Cu6Zn5Ge in P2/m, neutral vacancy on the Cu sublattice (V_Cu) (next to 4 Cu, 1 Ge and 7 Zn), 24-atom cell; r2SCAN+SOC; density of states within about 0.4 eV of the Fermi level 0.249 states/eV per atom
CrN in I4/mmm, Sb substituting for Cr (Sb_Cr), 1 in 16; GGA-PBEsol; substitution energy 4.42 eV
IrNiSi in F-43m, Zn substituting for Si (Zn_Si), 1 in 8; r2SCAN+SOC; density of states within about 0.4 eV of the Fermi level 0.497 states/eV per atom
CaTiP2O8 in C2/m, Ge substituting for P (Ge_P), 1 in 6; Hartree-Fock; calculated widest gap near the Fermi level 13.45 eV; calculated gap between filled and empty levels 13.45 eV
Ta4FePt in P4/mcc; GGA-PBEsol; volume 16.3 Å³/atom
LaHfAs2 in R-3m; PET-OMat-S (machine-learned potential); lowest optical phonon at the zone centre (negative if imaginary) 96.07 cm⁻¹
K6AsBi in P-6m2; PET-OMat-S (machine-learned potential) (remark: without LO-TO splitting); highest zone-center phonon frequency 132 cm-1
Ti2PdNi2 in P4/mbm, (100) surface, 13.5 Å film; TM (remark: doubtful: it includes the strain energy of another functional's geometry); surface energy 2.67 J/m2
LaCr2Ge2C in P4/mmm; HSE; density of states within about 0.4 eV of the Fermi level 0.344 states/eV per atom; spin polarisation near the Fermi level 18.81 %; largest spin moment on one atom 2.071 μB
Ba2Sr6Au in Fm-3m; HSE; calculated band gap 0.00 eV
Sc8C2O (110) surface in C2/m, 5.6 Å film; HSEsol; work function 3.02 eV
LaAg3Al in I4mm, Ge substituting for Al (Ge_Al), 1 in 5; optB88-vdW; density of states within about 0.4 eV of the Fermi level 0.645 states/eV per atom